First-principles data

r²SCAN+rVV10 predicts that SnHgCu₂Se₄ in Pmn2₁ has a 3d-projected local density of states at the Fermi level per eV per copper atom of 0.010, a 5d-projected local density of states at the Fermi level per eV per mercury atom of 0.001, a 5s-projected local density of states at the Fermi level per eV per tin atom of 0.00, a 5p-projected local density of states at the Fermi level per eV per tin atom of 0.00 and a 4p-projected local density of states at the Fermi level per eV per selenium atom of 0.007.
r²SCAN gives Al₃Au₄Sc in R-3m an elastic stiffness C11 of 203 GPa, an elastic stiffness C12 of 117 GPa, an elastic stiffness C13 of 99.0 GPa, an elastic stiffness C33 of 112 GPa, an elastic stiffness C44 of 16.2 GPa and an elastic stiffness C14 of -18.9 GPa.
HSE06 gives Pd₅Sb₂Te₂ in C2/m a calculated band gap including spin-orbit coupling of 0.00 eV.
r²SCAN gives Sc4TiPd5 in P4/mmm a spectral width of the hyperbolic regime of 0.00 eV and a mean imaginary part of the interband dielectric function from 800 to 2500 nm of 21.